First-principles data

Calculations on an In atom (bonded to 6 O at 2.09 to 2.29 Å) in InGaZnO4 in the amorphous phase (defect-free, quenched sample 2) with HSE06 on r²SCAN geometries (remark: such values missed their lab check, which had only other elements; a learned potential made the glass) yield a quadrupole coupling C_Q of ¹¹⁵In of 194 MHz.